DFT results

Calculations on HfO<sub>2</sub>:(Sc,H) in the polar Pca2₁ phase, 6.25% cation-site Sc and 3.12% anion-site H (zero stress, single Hf<sub>30</sub>Sc<sub>2</sub>O<sub>62</sub>H<sub>2</sub> SQS, lowest-energy unconstrained switching path found, 32 f.u. reversed) with r2SCAN (remark: not checked against measurements) yield a ferroelectric switching energy barrier of 54.1 meV per formula unit. With r2SCAN, we obtain for a pair made of aluminum-site zirconium and aluminum-site scandium in AlN (in the q = +1 charge state) a Bader effective charge of an individual Al atom at a distance of 6.1 Å from the defect center of 2.40 e. Calculations on one impact of a neutral 50 eV Ar atom on reconstructed F-terminated amorphous SiO<sub>2</sub> (θ = 30°, impact parameters 1.24 Å to O at 2.6 Å below the top and 1.90 Å to Si at 4.0 Å below the top, T = 0 K, snapshot at maximum force on the projectile) with r2SCAN (remark: not checked against measurements; one trajectory, not a mean; a learned potential made the glass) yield a relative potential energy (reference: substrate at rest, projectile far from the surface) of 7.81 eV. Calculations on an O atom (bonded to 2 In and 1 Ga; 3.62 Å from the defect) at an O vacancy holding one H (charge -1; as H on metal; the missing O was bonded to 2 In and 1 Ga; nearest metals Ga at 1.5 Å, In at 1.8 Å, In at 2.3 Å, Ga at 3.0 Å and Ga at 3.3 Å) in a-InGaO (In:Ga = 1:1) with r2SCAN (remark: not checked against measurements; a learned potential made the glass; it may ionize in a larger cell; metals trap two of the electrons, and in HSE06 such forms are almost never as stable as charge +1; without the cell's charged background, about 0.2 eV higher per unit of positive charge; with the core hole its sign may differ) yield an initial-state chemical shift of the O 1s binding energy from its mean in the defect-free film of -0.03 eV and an initial-state ΔBE(O 1s) vs. the same atom without the defect of -0.01 eV. Calculations on an ordered monolayer of the carboxylic acid C9H18O2 (R-COOH → RCOO* + H*, R = octyl, H* on a surface anion) on bare wurtzite ZnO(10-10) (3.98 molecules per nm², 2 per cell) with BEEF-vdW on rev-vdW-DF2 geometries (remark: not checked against measurements) yield a ΔE<sub>rxn</sub> per molecule (vs uncoated surface + gas, negative if favourable) of -2.43 eV. Calculations on the Mn-Ti pair (Mn on Al's site and Ti on Al's site) in Al (Fm-3m) (108-site supercell, 2.89 Å apart, on lattice sites 2.82 Å apart, sharing 4 host neighbours, antiparallel moments) with RPBE on rescaled r2SCAN geometries (remark: the same calculation in r2SCAN missed its lab check on indium's pairs in Cu and Ag) yield a pair binding energy (positive when binding is favorable) of -0.088 eV. Calculations on Ga<sub>i</sub> migration in TaC (Fm-3m, no. 225) with r2SCAN yield a net atomic charge of Ga from Bader analysis, lowest-energy state of -0.54 e, a magnetic moment of Ga in the lowest-energy state of 0 Bohr magnetons, a relaxation volume in the lowest-energy state of 20.1 Å^3, a shortest Ga-C distance in the lowest-energy state of 1.91 Å and a shortest Ga-Ta distance in the lowest-energy state of 2.42 Å. Calculations on the reaction CH3CH2I* → CH3CHI* + H* on Rh(111) precovered with 1.9 (Cp) per nm² (1.57 nm² cell) with RPBE//rev-vdW-DF2 (remark: only an estimate, as no saddle converged; a reactant or product has no intact minimum; further bonds break past the saddle; the reactant is unbound in this method, so this means little) yield an E<sub>TS</sub> − E<sub>IS</sub>, with the adsorbed reactant as initial state of 0.66 eV. Calculations on a pair made of hafnium-site lanthanum and oxygen-site fluorine in hafnon (HfSiO<sub>4</sub>) (most stable configuration of each charge state) with HSEsol (remark: not checked against measurements) yield a relaxation volume in charge state 0 of 16.8 Å^3, a rate of change of formation energy with (001) in-plane biaxial tensile strain at charge 0 of -330 meV/%, a strain sensitivity of the defect formation energy under [100] uniaxial tensile stress, signed minimum over orientations (q = 0) of -168 meV/% and a highest slope of formation energy vs. tensile strain among defect orientations, uniaxial stress along [100], charge 0 of -143 meV/%. Calculations on the aqueous cleavage of the Si-Ge bond of Si(OH)-Ge at a corner of a ten-atom cage cut from silicon and capped with H, as on a (111) face, with Si elsewhere (a cluster model of SiGe) by HF2⁻ (explicit solvation by 3 further H2O, 1 mol dm⁻³ etchant, by an associative mechanism) with ωB97M-V/SMD//B3LYP-D4 (remark: this method missed its lab check) yield an E<sub>el</sub>(reactant complex) − E<sub>el</sub>(separated reactants) of -46.6 kJ mol⁻¹, an electronic energy of the first transition state (Si-F bond formation) relative to the separated reactants of -21.0 kJ mol⁻¹, an electronic energy of the first intermediate (adduct) relative to the separated reactants of -37.8 kJ mol⁻¹, an INT2 electronic energy relative to infinitely separated reactants (bond broken, new substituent on the central atom) of -30.3 kJ mol⁻¹, an electronic energy of the hydrogen-transfer transition state (TS3) referenced to the infinitely separated reactants of -7.4 kJ mol⁻¹ and an electronic energy of the post-reaction complex with respect to the separated reactants of -97.6 kJ mol⁻¹. With r2SCAN, we obtain for an O atom (bonded to 1 In and 3 Ga; 2.52 Å from the defect) at an O vacancy (charge 0; the missing O was bonded to 1 In and 2 Ga; nearest metals In at 1.4 Å, Ga at 1.8 Å, Ga at 2.3 Å, In at 3.5 Å and In at 3.5 Å) in amorphous In-Ga-Zn-O (In:Ga:Zn = 3:1:1) (remark: not checked against measurements; a learned potential made the glass; it may ionize in a larger cell; with the core hole its sign may differ) an initial-state chemical shift of the O 1s binding energy from its mean in the defect-free film of 0.20 eV and an initial-state ΔBE(O 1s) vs. the same atom without the defect of 0.34 eV. With r2SCAN+rVV10, we obtain for the reaction H2O(g) → OH* + H* (dissociative adsorption; OH goes to the Ga atom and H to the As atom) at two bonded surface atoms (bare Ga and bare As) on clean GaAs(111)A-2×2 (1.66 nm² cell) a zero-point energy correction to the activation energy from the adsorbed state of -0.16 eV, a ΔZPE of the transition state relative to the separated reactants of -0.08 eV, a ΔZPE_ads before reaction of 0.08 eV and a ZPE contribution to the overall reaction energy, from the separated reactants to the product of -0.03 eV. With RPBE at r2SCAN's lattice, we obtain for F on O's site next to interstitial H in alpha-SnO (P4/nmm) (charge +2, C1 symmetry, local vibrational mode: the 2nd highest of 3, a bend or wag of H across its bond to O) an ω<sub>harm</sub> (72-site cell, 1 k-point) of 975 cm^-1. Calculations on an ordered monolayer of the phosphonic acid C12H27O3P (R-PO(OH)2 → RPO3H* + ½ H2, R = dodecyl) on clean Co(0001) single-crystal surface with BEEF-vdW on rev-vdW-DF2 geometries (remark: this kind of calculation missed its lab check) yield an energetically most favorable coverage on a per-molecule basis (out of 3.17, 3.81 and 4.76) of 4.76 molecules/nm². Calculations on a Si dangling bond (backed by three O) near the interface of SiO2 on Si(001) (3.1 Å into the amorphous SiO2 from interface 1, total charge 0, reaction: Si• + NH3 → Si-NH2 + H) with HSE06 + transition-state theory with a kT/h prefactor (remark: one path at one site in one model; the bonds that change differ from those named; the products have a lower arrangement; not checked against measurements) yield a log10 of the ZPE-corrected reverse rate constant in s⁻¹ at 125 °C of 8.5 and a log10 of the ZPE-corrected reverse rate constant in s⁻¹ at 400 °C of 10.5. With r2SCAN, we obtain for an O atom (bonded to 1 Ga and 2 Zn; to 1 Ga and 3 Zn without the defect; 1.62 Å from the defect) at interstitial H (charge -1; as a hydroxyl; nearest metals Zn at 2.4 Å, Ga at 2.5 Å, Ga at 2.5 Å, Ga at 2.6 Å and Zn at 3.3 Å) in amorphous In-Ga-Zn oxide (In:Ga:Zn = 2:1:3) (remark: not checked against measurements; a learned potential made the glass; metals trap two of the electrons, and in HSE06 such forms are almost never as stable as charge +1; includes a lasting rearrangement of the glass; without the cell's charged background, about 0.2 eV higher per unit of positive charge; with the core hole its sign may differ) an initial-state chemical shift of the O 1s binding energy from its mean in the defect-free film of 0.03 eV and an initial-state ΔBE(O 1s) vs. the same atom without the defect of -0.26 eV. Calculations on arsenic-site bromine in InAs (q = +2, without phonon-carrier scattering) with PBEsol (partly with r2SCAN force constants) + T-matrix and Boltzmann transport (remark: the same calculation in r2SCAN missed its lab check on dopants that give free carriers; the defect's scattering is probably a little low; the host's gap nearly or wholly closes in this functional) yield a lattice thermal conductivity κ<sub>L</sub> (300 K, 1e17 defects/cm³) of 20.8 W m-1 K-1, a κ<sub>lat</sub>(300 K) at a defect concentration of 1×10¹⁸ cm⁻³ of 20.5 W m-1 K-1, a lattice thermal conductivity κ<sub>l</sub> (300 K, 1e19 defects/cm³) of 18.6 W m-1 K-1, a k<sub>ph</sub> (300 K, defect conc. 1e20 cm⁻³) of 11.9 W m-1 K-1 and a κ<sub>lat</sub>(300 K) at a defect concentration of 1×10²¹ cm⁻³ of 5.13 W m-1 K-1. Calculations on a surface Hf atom (bonded to 4 O and 2 F, and to O of the adsorbate; 1.0 Å below the adsorbate-free surface's top heavy atom) beside intact adsorbed acetylacetone (enol) on fluorinated monoclinic HfO<sub>2</sub>(001) surface with 7.6 bridging F atoms per nm² (0.95 nm⁻² coverage) with PBEsol ΔSCF on r2SCAN+rVV10 geometries (remark: its lab check passed, but had no case like this; one of several forms of this termination; the surface is metastable, as it has a lower form; less sure for a transition metal in a compound) yield a Hf 4f7/2 core-level shift with respect to the substrate line of 0.12 eV. Calculations on the reaction NH3* → NH2* + H* on Ru(10-15) precovered with 1.2 dmpd per nm² (1.69 nm² cell, dmpd: 2,4-dimethylpentadienyl) with harmonic transition-state theory on r2SCAN+rVV10//rev-vdW-DF2 (remark: the same calculation in rev-vdW-DF2 missed its lab check on clean surfaces' barriers; any barrier to entering the layer is left out) yield a base-10 logarithm of the reaction probability per incident gas molecule at 300 °C, if not blocked by the layer of 0.0. With r2SCAN on HSE06 geometries, we obtain for a pair made of a hydrogen interstitial defect and hafnium-site titanium in HfZrO<sub>4</sub> (Pc, no. 7) (polar orthorhombic phase, Hf and Zr in alternate (001) planes, charge 0, spin 1/2, about C1 symmetry, nucleus: Ti with 7 O at 2.08 to 2.36 Å and 1 H at 2.30 Å, part of the defect and with the most spin) a net unpaired spin inside the atomic Voronoi polyhedron of 0.883 electrons. Calculations on a Ga atom (with a share of the trapped electrons; neighbours O at 1.89, 1.90 and 1.93 Å; nearest metal Ga at 2.52 Å; 4.05 Å from the defect) at an O vacancy holding one H (charge -1; as H on metal; the missing O was bonded to 3 Ga; nearest metals Ga at 2.0 Å, Ga at 2.0 Å, Ga at 2.6 Å, Ga at 2.7 Å and Ga at 3.0 Å) in amorphous Ga2O3 with r2SCAN (remark: not checked against measurements; a learned potential made the glass; metals trap two of the electrons; without the cell's charged background, about 0.2 eV higher per unit of positive charge; with the core hole its sign may differ) yield an initial-state chemical shift of the Ga 1s binding energy from its mean in the defect-free film of -0.21 eV and an initial-state ΔBE(Ga 1s) vs. the same atom without the defect of -0.19 eV. With DD-PBE0 on HSE06 geometries, we obtain for titanium-site chromium in anatase TiO<sub>2</sub> (charge +1, spin 1/2, about Cs symmetry, nucleus: O with 2 Ti at 1.88 to 1.92 Å and 1 Cr at 2.07 Å, 2.07 Å from the atom with the most spin) an isotropic hyperfine interaction with the oxygen-17 nucleus of -0.84 MHz, an A<sub>dip</sub>(¹⁷O) (A∥ = A<sub>iso</sub> + 2A_dip) of -4.68 MHz, an electric quadrupole interaction constant eQV_zz/h of O-17 of 2.08 MHz and a net unpaired spin inside the atomic Voronoi polyhedron of 0.017 electrons. Calculations on a pair made of aluminum-site zinc and aluminum-site silicon in alpha-Al<sub>2</sub>O<sub>3</sub> (charge 0, atom: Si with 6 O at 1.82 Å, part of the defect) with r2SCAN yield a ground-state Bader charge of Si of 3.24 e. With transition-state theory on RPBE with r2SCAN+rVV10's prefactor, we obtain for isolated Ni_ad on Ta(110) (biaxial tension, ε = 1.5%) (remark: not checked against measurements) a single-path hopping rate in the most favorable direction at 25 °C of 13000 s⁻¹, a single-path hopping rate in the most favorable direction at 100 °C of 570000 s⁻¹, a single-path hopping rate in the most favorable direction at 250 °C of 4.1e+07 s⁻¹ and a single-path hopping rate in the most favorable direction at 400 °C of 4.3e+08 s⁻¹. With r2SCAN+rVV10//rev-vdW-DF2, we obtain for SiH<sub>2</sub>Cl adsorbed on Ni/Si-terminated NiSi(111) precovered with 1.9 dmap per nm² (1.54 nm² cell, dmap: 1-dimethylamino-2-propoxide) (remark: the same calculation in rev-vdW-DF2 missed its lab check on clean surfaces; the layer has a lower arrangement that the search missed; the clean surface's cell may differ in width) a weakening of adsorption relative to the clean surface (positive if weaker) of 0.09 eV. Calculations on a Ge dangling bond (backed by two Ge and one O) with added O near the interface of GeO2 on Ge(001) (in the germanium, 0.8 Å away from interface 1) with HSE06 (remark: one site in one model; the site was built around H, so may be tight; a lower structure may be missing; the passivant also bonds to other atoms; includes a wider rearrangement of the stack; not checked against measurements) yield an O binding energy at fixed charge state q = +1 (free-atom reference, positive = bound) of 4.99 eV, an O binding energy at fixed charge state q = 0 (free-atom reference, positive = bound) of 4.65 eV and a dissociation energy to release a free O atom with the Fermi level at the VBM of Ge (positive if bound) of 4.95 eV. Calculations on an O atom (of a hydroxyl; neighbours Ga at 1.89 Å (which has 5 O), Zn at 2.00 Å (4 O); H at 0.976 Å; 0.98 Å from the defect) at interstitial H (charge +1; as a hydroxyl; nearest metals Ga at 2.4 Å, Zn at 2.6 Å, Ga at 2.7 Å, Ga at 3.3 Å and In at 3.4 Å) in amorphous In-Ga-Zn-O (In:Ga:Zn = 1:2:1) (1 eV smearing, energy calibration from the experimental ZnO peak position) with r2SCAN with half a core hole (remark: not checked against measurements; a learned potential made the glass) yield a cross-section at the top of the only O K-edge NEXAFS peak of 1.99 Mb. Calculations on the reaction Mo(N(CH3)2)4* → Mo(N(CH3)2)3* + N(CH3)2* on Mo/Si-terminated tetragonal MoSi2(110) with harmonic transition-state theory on RPBE//rev-vdW-DF2 yield a log10 of the forward rate coefficient in s⁻¹ at 200 °C of 9.2, a log10 of the forward rate coefficient in s⁻¹ at 300 °C of 10.3, a log10 of the forward rate coefficient in s⁻¹ at 400 °C of 11.1, a log10 of the backward rate constant in site⁻¹ s⁻¹ at 300 °C and unit coverages of -3.4 and a log10 of the reactive uptake coefficient per gas-surface collision at T = 300 °C of -8.9. Calculations on a ZrS<sub>2</sub>-supported SnSSe layer (S-Sn-Se upward) in AbC BaC registry (atomic planes listed from the bottom, A/B/C for anions, layers strained to share one in-plane unit cell) with LDA (remark: not checked against measurements) yield an energy of the valence band top measured from the vacuum level above of -5.981 eV and a CBM energy referenced to the top-surface vacuum level of -5.363 eV. Calculations on gallium-site silver in GaN (charge +1, spin 3/2, about C3v symmetry, nucleus: Ga with 4 N at 1.94 to 1.95 Å, 6.1 Å from the atom with the most spin, mean of 6 alike) with r2SCAN on HSE06 geometries (remark: the isotropic part lacks core polarization; in a test radical the isotropic part was over 25% off the all-electron value) yield a Fermi contact term for ⁶⁹Ga of -3.07 MHz and a b(⁶⁹Ga) (axial hf term, A∥ = a + 2b) of 0.20 MHz. Calculations on a surface Cl atom (bonded to C of the adsorbate; 2.0 Å above the adsorbate-free surface's top heavy atom) beside reacted C2H2 (turned into C2H2Cl (with Cl from the slab, on Si)) on Si(100)-(2×1) with two Cl atoms per dimer, one at each end (0.85 nm⁻² coverage) with r2SCAN on r2SCAN+rVV10 geometries (remark: other products may be lower) yield a ground-state Bader charge of Cl of -0.22 e and a net Bader charge of the core-ionized chlorine atom, core-hole charge included of 0.27 e. With r2SCAN, we obtain for an O atom (bonded to 2 Ga and 2 Zn; 4.00 Å from the defect) at an O vacancy holding one H (charge +1; as H on metal; the missing O was bonded to 1 Ga and 2 Zn; nearest metals Ga at 1.7 Å, Zn at 2.0 Å, Zn at 2.1 Å, Ga at 3.0 Å and Zn at 3.4 Å) in a-GaZnO (Ga:Zn = 1:2) (remark: such values missed their lab check; a learned potential made the glass) a NQCC C_Q for ¹⁷O of 3.70 MHz and a η (EFG) of 0.43.